Simulation summary

rev-vdW-DF2 gives the band of the O-H stretch of hydrogen-bonded OH bonded to Hf and Si (one mode per cell) at the reacting site before the step O-HfI3* + H → O-HfI2* + HI (earlier: HfI4 binds at O-H and loses I as HI) on α-cristobalite SiO₂(101) with a single-silanol density of 4.9 nm⁻² (computational cell 1.6 nm² in area) (remark: such values missed their lab check in r2SCAN+rVV10) a harmonic wavenumber of 3341 cm-1.